First-principles data

crystal	case	theory	remark	E_reversed − E_initial (dopants fixed in place) [meV per formula unit]	half the switched polarization along c [μC cm⁻²]
polar orthorhombic Hf0.5Zr0.5O2 (space group Pca2_1) with 3.12% of the cations replaced by Ge and 3.12% by Ce	unstressed, a single quasi-random Hf15Zr15GeCeO64 supercell, uniform P reversal in which polar and spacer layers trade places	PBEsol	not checked against measurements	1.9	49.4
polar orthorhombic (Pca21) HfO2 with Pr on 6.25% of the cation sites and compensating vacancies on 1.56% of the O sites	unstressed, a single quasi-random Hf30Pr2O63 supercell, uniform P reversal in which polar and spacer layers trade places	PBEsol	not checked against measurements	24.0	47.9
polar orthorhombic Hf0.5Zr0.5O2 (space group Pca2_1) with 3.12% of the cations replaced by Si and 3.12% by Ce	unstressed, a single quasi-random Hf15Zr15SiCeO64 supercell, uniform P reversal in which polar and spacer layers trade places	r2SCAN	not checked against measurements	4.5	46.8
Ca-Ti co-doped wurtzite Al0.67Sc0.33N with 4.17% Ca and 4.17% Ti on the cation sites	zero pressure, single Al28Sc16Ti2Ca2N48 SQS realization, uniform (no nucleation or domain walls) switching through the layered hexagonal structure	PBEsol	not checked against measurements	13.1	103.6
polar orthorhombic (Pca21) HfO2 with Y on 12.5% of the cation sites and W on 6.25% of the cation sites	stress-free, one quasi-random Hf26Y4W2O64 cell, uniform polarization reversal through the tetragonal structure	r2SCAN+rVV10	not checked against measurements	-0.3	49.7
polar orthorhombic (Pca21) Hf0.5Zr0.5O2 with La on 6.25% of the cation sites and P on 6.25% of the cation sites	stress-free, one quasi-random Hf14Zr14La2P2O64 cell, uniform polarization reversal through the tetragonal structure	PBEsol	not checked against measurements; the polar phase is strongly distorted; a more distorted form of the stress-free polar phase is lower	-8.0	34.3
polar orthorhombic (Pca21) HfO2 with Er on 6.25% of the cation sites and compensating vacancies on 1.56% of the O sites	(001) film at +2% biaxial strain, one quasi-random Hf30Er2O63 cell, uniform polarization reversal with the polar and spacer layers swapping roles	LDA	not checked against measurements	10.7	46.3
polar orthorhombic (Pca21) Hf0.5Zr0.5O2 with Sc on 3.12% of the cation sites and F on 1.56% of the anion sites	unstressed, a single quasi-random Zr16Hf15ScO63F supercell, uniform P reversal in which polar and spacer layers trade places	r2SCAN+rVV10	not checked against measurements	16.4	52.7
polar orthorhombic (Pca21) HfO2 with Cr on 12.5% of the cation sites and compensating vacancies on 3.12% of the O sites	stress-free, one quasi-random Hf28Cr4O62 cell, uniform polarization reversal with the polar and spacer layers swapping roles	LDA	not checked against measurements	38.7	46.9
polar orthorhombic Hf0.5Zr0.5O2 (space group Pca2_1) with 6.25% of the cations replaced by Ge and 6.25% by Ce	unstressed, a single quasi-random Hf14Zr14Ge2Ce2O64 supercell, uniform P reversal in which polar and spacer layers trade places	r2SCAN+rVV10	not checked against measurements	-8.3	42.3
polar orthorhombic HfO2 (space group Pca2_1) with 9.38% of the cations replaced by La and 9.38% by V	unstressed, a single quasi-random Hf26La3V3O64 supercell, uniform P reversal in which polar and spacer layers trade places	LDA	not checked against measurements; the polar phase is strongly distorted	5.7	48.1
polar orthorhombic (Pca21) Hf0.5Zr0.5O2 with Lu on 6.25% of the cation sites and compensating vacancies on 1.56% of the O sites	(111) film, 0% biaxial strain, Hf15Zr15Lu2O63 SQS cell, homogeneous polarization switching via the tetragonal phase	LDA	not checked against measurements	9.6	51.9
polar orthorhombic ZrO2 (space group Pca2_1) with 3.12% of the cations replaced by Ca and 6.25% by Nb	stress-free, single Zr29Nb2CaO64 special quasirandom structure, collective polarization reversal through the nonpolar tetragonal intermediate	LDA	not checked against measurements	-2.9	56.8
ferroelectric orthorhombic Hf0.5Zr0.5O2 (space group Pca21) with 6.25% of the anion sites occupied by Se	unstressed, a single quasi-random Hf16Zr16O60Se4 supercell, uniform P reversal in which polar and spacer layers trade places	LDA	not checked against measurements	82.7	53.6
polar orthorhombic ZrO2 (space group Pca2_1) with 12.5% of the cations replaced by La and 6.25% by Mo	stress-free, single Zr26La4Mo2O64 special quasirandom structure, collective polarization reversal through the nonpolar tetragonal intermediate	r2SCAN	not checked against measurements; the tetragonal structure is distorted	-16.3	33.7
polar orthorhombic ZrO2 (space group Pca2_1) with 3.12% of the cations replaced by Ge and 3.12% by Sn	unstressed, a single quasi-random Zr30GeSnO64 supercell, uniform P reversal in which polar and spacer layers trade places	r2SCAN	not checked against measurements	1.0	44.5
polar orthorhombic (Pca21) Hf0.75Zr0.25O2 with Sc on 6.25% of the cation sites and compensating vacancies on 1.56% of the O sites	unstressed, a single quasi-random Hf23Zr7Sc2O63 supercell, uniform P reversal in which polar and spacer layers trade places	r2SCAN	not checked against measurements	12.9	48.8
polar orthorhombic Hf0.5Zr0.5O2 (space group Pca2_1) with 6.25% of the cations replaced by La and 6.25% by Ta	(001) film, +2% biaxial strain, Hf14Zr14La2Ta2O64 SQS cell, homogeneous polarization switching via the tetragonal phase	LDA	not checked against measurements	-6.7	47.4
polar orthorhombic HfO2 (space group Pca2_1) with 6.25% of the cations replaced by Sc and 6.25% by V	unstressed, a single quasi-random Hf28Sc2V2O64 supercell, uniform P reversal in which polar and spacer layers trade places	PBEsol	not checked against measurements	-3.6	47.5